DFT results

With DFT-r2SCAN, we obtain for Al$_{4}$PtScGe$_{2}$ [R$\bar{3}$m] a colour CIELAB (L*) of 79, a colour CIELAB (a*) of -3, a colour CIELAB (b*) of 3 and a colour CIELAB (C*) of 4.
Calculations on Mg5Au [Cmmm] with DFT-r2SCAN yield a colour CIELAB (L*) of 93, a colour CIELAB (a*) of 0.00, a colour CIELAB (b*) of -2 and a colour CIELAB (C*) of 3.
With DFT-r2SCAN, we obtain for La2Pd3CuSn4 [P-4m2] a colour CIELAB (L*) of 76, a colour CIELAB (a*) of 0.00, a colour CIELAB (b*) of 13 and a colour CIELAB (C*) of 13.
With DFT-r2SCAN, we obtain for InRhNb [Immm] a colour CIELAB (L*) of 81, a colour CIELAB (a*) of 1, a colour CIELAB (b*) of 1 and a colour CIELAB (C*) of 2.
Calculations on Pd$_{4}$Sc$_{2}$CaGe$_{4}$ [Immm] with DFT-r2SCAN yield a colour CIELAB (L*) of 75, a colour CIELAB (a*) of -2, a colour CIELAB (b*) of 0.00 and a colour CIELAB (C*) of 2.
Calculations on In2Nb3Se4S2 [P-6m2] with r2SCAN+rVV10 yield a colour CIELAB (L*) of 71, a colour CIELAB (a*) of -4, a colour CIELAB (b*) of -3 and a colour CIELAB (C*) of 5.
With DFT-r2SCAN, we obtain for Pt$_{2}$NiSc [P4/mmm] a colour CIELAB (L*) of 81, a colour CIELAB (a*) of 1, a colour CIELAB (b*) of -2 and a colour CIELAB (C*) of 2.
With DFT-r2SCAN, we obtain for PdPtAl [Pnma] a colour CIELAB (L*) of 81, a colour CIELAB (a*) of -1, a colour CIELAB (b*) of 6 and a colour CIELAB (C*) of 6.
With DFT-r2SCAN, we obtain for AgNiSb$_{2}$ [P$\bar{3}$m1] a colour CIELAB (L*) of 83, a colour CIELAB (a*) of 0.00, a colour CIELAB (b*) of 7 and a colour CIELAB (C*) of 7.
With DFT-r2SCAN, we obtain for CrB-type PdZr a colour CIELAB (L*) of 77, a colour CIELAB (a*) of 1, a colour CIELAB (b*) of 6 and a colour CIELAB (C*) of 7.
With DFT-r2SCAN, we obtain for Ga$_{4}$Ag$_{5}$Ba$_{2}$ [Fmmm] a colour CIELAB (L*) of 81, a colour CIELAB (a*) of 3, a colour CIELAB (b*) of 3 and a colour CIELAB (C*) of 4.
With DFT-r2SCAN, we obtain for Cu$_{2}$RuZr$_{3}$ [P4/mmm] a colour CIELAB (L*) of 77, a colour CIELAB (a*) of 2, a colour CIELAB (b*) of 7 and a colour CIELAB (C*) of 7.
Calculations on MgWB4 [Immm] with DFT-r2SCAN yield a colour CIELAB (L*) of 73, a colour CIELAB (a*) of 2, a colour CIELAB (b*) of 7 and a colour CIELAB (C*) of 7.
Calculations on BiLa$_{4}$Te$_{2}$S [P2/m] with r2SCAN+rVV10 yield a colour CIELAB (L*) of 57, a colour CIELAB (a*) of -2, a colour CIELAB (b*) of -7 and a colour CIELAB (C*) of 7.
Calculations on MoZn [P21/m] with DFT-r2SCAN yield a colour CIELAB (L*) of 80, a colour CIELAB (a*) of 1, a colour CIELAB (b*) of 1 and a colour CIELAB (C*) of 1.
With r2SCAN+rVV10, we obtain for La$_{3}$CaN [Pm$\bar{3}$m] a colour CIELAB (L*) of 81, a colour CIELAB (a*) of 3, a colour CIELAB (b*) of 11 and a colour CIELAB (C*) of 11.
With DFT-r2SCAN, we obtain for MAX-phase Hf$_{2}$GeC a colour CIELAB (L*) of 77, a colour CIELAB (a*) of 0.00, a colour CIELAB (b*) of 0.00 and a colour CIELAB (C*) of 0.00.
With DFT-r2SCAN, we obtain for GaMgCa$_{2}$N [P4/mmm] a colour CIELAB (L*) of 62, a colour CIELAB (a*) of 10, a colour CIELAB (b*) of -7 and a colour CIELAB (C*) of 12.
Calculations on CaIrN [P42/mmc] with DFT-r2SCAN yield a colour CIELAB (L*) of 72, a colour CIELAB (a*) of 18, a colour CIELAB (b*) of -10 and a colour CIELAB (C*) of 20.
With DFT-r2SCAN, we obtain for InAu$_{2}$ [Cmc2$_{1}$] a colour CIELAB (L*) of 91, a colour CIELAB (a*) of 0.00, a colour CIELAB (b*) of 2 and a colour CIELAB (C*) of 2.
With DFT-r2SCAN, we obtain for Sc$_{4}$CTe$_{2}$S [P2/m] a colour CIELAB (L*) of 63, a colour CIELAB (a*) of 1, a colour CIELAB (b*) of -2 and a colour CIELAB (C*) of 2.
With DFT-r2SCAN, we obtain for Zn$_{2}$PtMgSr [Imm2] a colour CIELAB (L*) of 86, a colour CIELAB (a*) of 1, a colour CIELAB (b*) of 9 and a colour CIELAB (C*) of 9.
Calculations on TiNiS$_{2}$ [Pnma] with DFT-r2SCAN yield a colour CIELAB (L*) of 72, a colour CIELAB (a*) of 2, a colour CIELAB (b*) of 0.00 and a colour CIELAB (C*) of 2.
Calculations on Ru$_{3}$W [Pm$\bar{3}$m] with DFT-r2SCAN yield a colour CIELAB (L*) of 85, a colour CIELAB (a*) of -2, a colour CIELAB (b*) of 0.00 and a colour CIELAB (C*) of 2.